## TaNb2P3 in P2/m
PET-OMat-S (machine-learned potential) results
shear modulus (Hill average): 66.12 GPa
Young's modulus (Hill average): 174.8 GPa
Poisson's ratio (Hill average): 0.322
longitudinal speed of sound in a polycrystal: 5.712 km/s
transverse speed of sound in a polycrystal: 2.930 km/s
elastic Debye temperature: 383.6 K

## ScGaO3 in R32
revPBE results
shear modulus (Hill average): 74.88 GPa
Young's modulus (Hill average): 195.9 GPa
elastic constant C11: 295.7 GPa
elastic constant C12: 137.5 GPa
elastic constant C13: 105.1 GPa